Simulation summary

| crystal | case | method | remark | distance from Nb to its nearest neighbor [Å] |
|---|---|---|---|---|
| niobium interstitial in amorphous InGaZnO4 | charge +5, mean over cells' lowest sites | DFT (r2SCAN) | this method missed its lab check; a learned potential made the glass | 1.84 |